Simulation summary

compound  space group  system  method  remark  result
4H-SiC  -  antisite Si on the C sublattice next to a Mg substitutional on Si (Si_C–Mg_Si), at the hexagonal Si site and the quasi-cubic C site, total magnetic moment 1 μB (charge +1) and 0 μB (charge 0), metastable state of charge 0  HSE06 + one-dimensional multiphonon theory  it has rearranged away from the named sites; one charge is never the lowest (negative U); other routes probably dominate; such values missed their lab check badly, and real capture can be far faster  direct multiphonon electron capture cross-section at 300 K, charge state +1 1.1e-22 cm²; direct multiphonon electron capture cross-section at 150 K, charge state +1 2.4e-23 cm²; direct multiphonon electron capture cross-section at 450 K, charge state +1 5.1e-22 cm²; Cn (300 K, direct multiphonon capture, defect charge q = +1 before capture) 2.1e-15 cm³/s; activation energy of the electron capture cross-section near 300 K, charge state +1 0.08 eV
bixbyite In₂O₃  Ia3̄  Tc substitutional on In (Tc_In), indium site having 6 oxygen neighbours, mean distance 2.19 Å, excess of spin-up over spin-down worth 1 μB at charge +3 and 2 μB at charge +2  DD-r2SCAN + one-dimensional multiphonon theory with HSE06 coupling  from an extrapolated curve; other routes probably dominate; depends on where the coupling is taken; such values missed their lab check badly, and real capture can be far faster  direct multiphonon electron capture cross-section at 300 K, charge state +3 4.8e-20 cm²
beta-Si₃N₄  P6₃/m  N vacancy defect next to a Ti substitutional on Si (Vac_N–Ti_Si), N site surrounded by 3 Si atoms averaging 1.74 Å away, m_tot(q = -1) = 0 μB, m_tot(q = -2) = 1 μB, q = -1 not in its ground-state configuration  r2SCAN + one-dimensional multiphonon theory with HSE06 coupling  other routes probably dominate; such values missed their lab check badly, and real capture can be far faster  direct multiphonon electron capture cross-section at 300 K, charge state -1 2.1e-21 cm²
monoclinic InGaZnO₄  P2/m  In vacancy defect next to antisite Ga on the Zn sublattice (Vac_In–Ga_Zn), ordered cation arrangement, at the In site with 6 O nearest neighbours, mean distance 2.19 Å, net magnetization 1 μB in charge state -1 and 0 μB in charge state -2  HISS + one-dimensional multiphonon theory with HSE06 coupling  from an extrapolated curve; near or past the s-wave limit, so it only shows fast capture; such values missed their lab check badly, and real capture can be far faster  hole-capture cross section of the -2 charge state at 300 K, direct multiphonon process 3e-14 cm²